Simulation summary

[r²SCAN] tetragonal Au2 Si2 Sr1 (I4/mmm), at the lattice parameters of SrCu₂Si₂: mean distance to the nearest neighbour = 2.525 Å, mean distance from the Au site to its 4 nearest neighbours = 2.486 Å
[WC] BaY2O4 (Fd-3m): energy of formation = -3.49 eV per atom
[r²SCAN] monoclinic Ni1 Te4 V2 (C2/m): density = 7.485 g/cm³, mean distance to the nearest neighbour = 2.624 Å, lattice constant a = 13.89 Å, lattice constant b = 3.646 Å, lattice constant c = 6.604 Å, β of the conventional cell = 117.1 °
[r2SCANh] monoclinic Ge3 O8 Ti1 (C2/m): calculated band gap = 3.23 eV